Simulation summary

At the Stillinger-Weber (force field) level, Zn3HgSe4 in Pm (-1% biaxial strain in the (010) plane) shows a mean atomic volume of 23.7 A^3/atom.

At the PW91 level, MoN in P63mc (at 10 GPa, started as wurtzite) shows a mean density of states in a window of roughly ±0.2 eV centred on EF of 0.637 states/eV per atom.

At the DFT (PBEsol) level, WPtS4 in P2/m (at 6 GPa) shows a mean density of states in a window of roughly ±0.2 eV centred on EF of 0.471 states/eV per atom.

At the PET-OMat-S (machine-learned potential) level, the Rh-Cu compound Rh3Cu in No. 47 (remark: without LO-TO splitting) shows a highest-frequency Γ mode without LO–TO splitting of 235 cm⁻¹.

According to DFT (r2SCAN), Mn in I4/mmm has a magnetic moment per atom of 0.00 μB/atom.

According to DFT (LDA), SrCdAsBr in No. 25 has a theoretical band gap of 0.00 eV.

At the DFT (PBEsol) level, Al3As2Sb in Cm (on the lattice of Ga3As2Sb) shows a theoretical minimum direct energy gap of 0.940 eV.

At the DFT (PBEsol) level, YGaN2 in P3m1 (-1.2% biaxial strain in the (0001) plane) shows a mean atomic volume of 14.5 A^3/atom.

At the PET-MAD-S 1.6 (machine-learned potential) level, NbW2Mo in Pm shows a bulk modulus K of 190 GPa.

At the DFT (PBE) level, SnGeSi6 in Amm2 (-0.8% uniaxial strain along [010]) shows an E_strain of 0.611 meV/atom and a uniaxial tensile stress (negative in compression) of -1.087 GPa.

At the PBE+rVV10L level, arsenic (As) in No. 74 (under an applied pressure of 2 GPa) shows a mean density of states in a window of roughly ±0.4 eV centred on EF of 0.145 states/eV per atom.

At the DFT (PBEsol) level, copper monosulfide (CuS) in No. 66 shows a mass density of 4.567 g/cc, a mean nearest-neighbour distance of 2.265 angstrom, an a-axis length of 4.831 angstrom, a cell parameter along the b axis of 4.854 angstrom, a lattice parameter c of 5.929 angstrom and a shortest interatomic distance involving Cu of 2.265 angstrom. In the lab, CuS (P63/mmc) shows a density of 4.6 g/cm³ (288 to 298 K).

At the GLLB-SC level, a freestanding sheet of vanadium rhenium sulfide VReS4 (biaxial in-plane strain ε = +2%) shows a hole effective mass (harmonic mean over directions) of 1.860 m0.

At the DFT (PBEsol) level, HfPt6Si6 in P6/mmm shows a formation energy from the elements of -0.44 eV atom⁻¹.

At the DFT (PBEsol) level, the hafnium niobium silicide HfNb3Si4 in No. 6 shows a mean density of states in a window of roughly ±0.2 eV centred on EF of 0.526 states/eV per atom.

At the PET-OMat-S (machine-learned potential) level, the Mn-Ni-Zn compound Mn4NiZn5 in No. 65 (under biaxial strain of +3% in the (001) plane) shows a mean atomic volume of 13.6 A^3/atom.

According to DFT (PBE), CuPt-type In0.5Ga0.5P has a theoretical band gap of 0.46 eV. Measurements on it find a band gap of 1.8 eV (CuPt-ordered, 298 K, spontaneously ordered sample, approximate value).

At the DFT (PBEsol) level, SnSi5Ge5C in No. 8 shows a mean atomic volume of 20.3 A^3/atom.

According to DFT (PBE), ZnHgS2 in P3m1 (on the lattice of CdHgS2) has a bulk modulus K of 30 GPa.

At the GFN1-xTB (tight binding) level, gallium arsenide (GaAs) (+3% shear, axes [110] and [001]) shows an E_strain of 2.302 meV/atom and a σ_shear of 1.063 GPa.

At the DFT (PBEsol) level, the Fe-Pd-Sn compound Fe6PdSn4 in No. 166 shows a mean atomic volume of 15.0 A^3/atom.

At the DFT (r2SCAN) level, YSc2N3 in I4/mmm (+2.4% biaxial strain in the (001) plane, other dimensions held) shows a mean nearest-neighbour distance of 2.241 angstrom, a shortest Y–X distance (X in the first shell) of 2.390 angstrom and a maximum first-shell Y–neighbour separation r_max of 2.402 angstrom.

At the WC level, the Ti-Nb-Ru compound TiNbRu2 in No. 123 (+2% biaxial strain in (001), no Poisson relaxation) shows a mean density of states in a window of roughly ±0.2 eV centred on EF of 0.957 states/eV per atom and a mean magnitude of the group velocity on the Fermi surface of 3.272 10⁵ m/s.

According to PET-MAD-S 1.6 (machine-learned potential), a freestanding sheet of ordered Hf0.5Zr0.5Se2 (biaxial in-plane strain ε = +2%) has a lowest Γ-point phonon frequency excluding acoustic modes (imaginary reported as negative) of 53.72 cm⁻¹.

According to DFT (r2SCAN), the yttrium scandium indium nitride YSc4InN6 in No. 8 (uniaxially strained by -4.5% along [010], zero transverse strain) (remark: doubtful: two programs disagree under PBEsol) has an E_strain of 33.70 meV/atom.

At the PBE+U level, K2Cr8O17 in C2/m shows a formation energy from the elements of -1.98 eV atom⁻¹.

According to DFT (LDA), ε-zirconium dihydride in No. 139 has a ρ × λ parallel to the c axis of 18.40 10⁻¹⁶ Ω m².

At the DFT (PBE) level, berlinite-type gallium phosphate (+2% biaxial strain in (0001), no Poisson relaxation) shows an E_strain of 1.931 meV/atom and an average in-plane stress (σxx + σyy)/2 (tensile > 0) of 1.509 GPa.

According to PBE+D3(BJ), antimony(III) telluride (Sb2Te3) in No. 166 (-1.5% biaxial strain in (0001), no Poisson relaxation) has an E_strain of 4.788 meV/atom and an average in-plane stress (σxx + σyy)/2 (tensile > 0) of -1.642 GPa.

At the DFT (PBEsol) level, AgZn in Pm-3m (on the lattice of AgCd) shows a mean density of states in a window of roughly ±0.2 eV centred on EF of 0.264 states/eV per atom and a mean magnitude of the group velocity on the Fermi surface of 14.59 10⁵ m/s.

According to DFT (r2SCAN), the Na-Cu compound NaCu2 in No. 227 (remark: without LO-TO splitting) has a highest-frequency Γ mode without LO–TO splitting of 246 cm⁻¹.

According to DFT (PBE), Fe5Pt3 in Im-3m has a magnetic moment per atom of 1.97 μB/atom.